| formula | space group | functional | remark | highest-frequency Γ mode without LO–TO splitting [1/cm] |
|---|---|---|---|---|
| indium(II) telluride | R3m, #160 | CHGNet 0.3.0+D3(BJ) (machine-learned potential) | doubtful: it relaxed to a cell whose proportions differ from the given one's by over 8%; without LO-TO splitting | 176 |